Calculated properties

r²SCAN run on La2AgAu2 in P4/mbm finished: elastic tensor component C11 = 80.3 GPa, elastic tensor component C12 = 62.6 GPa, elastic tensor component C13 = 63.4 GPa, elastic tensor component C33 = 102 GPa, elastic tensor component C44 = 23.8 GPa, elastic tensor component C66 = 23.4 GPa